DFT results

According to HSE06-D3(BJ)//r²SCAN+rVV10, tris(acetylacetonato)ruthenium adsorbed on a full inhibitor layer of (dimethylamino)trimethylsilane (bound by SiMe3(NMe2) + H* → SiC3H9* + C2H7N; 2.8 per nm²) on amorphous SiO2 surface with an OH density of 4.1 nm⁻² (1.45 nm² periodic slab model) (remark: not checked against measurements; crowded by its periodic images; one patch of a glass that a learned potential made; the slab has a lower form) has a molecular E_ads, negative for exothermic adsorption of -0.96 eV.